DFT results

At the DFT-r2SCAN level, SrNiAuCd in R3m (remark: without LO-TO splitting) shows a maximum zone-center phonon frequency (no LO-TO splitting) of 190 cm⁻¹.
At the HISS+SOC level, double perovskite YBa2SbO6 shows a theoretical Eg (direct) of 7.089 eV.
According to PET-OMAD-S (machine-learned potential), GaHg2AgSeS3 in Cm has a GH of 17.13 GPa, a Hill Young's modulus EH of 46.89 GPa, a largest normal-mode wavenumber at the simulation cell's Brillouin-zone center of 321.0 cm⁻¹, an AgHg2GaSe4–AgHg2GaS4 mixing energy (I-42m endmembers as reference) of 2.873 meV/atom, a Hill-averaged Poisson ratio of 0.368 and an aggregate compressional wave velocity VP of 3.542 km/s.
At the SCAN level, MnO in P63mc (remark: not the ground state) shows a net magnetic moment μ of 2.50 Bohr magnetons per atom.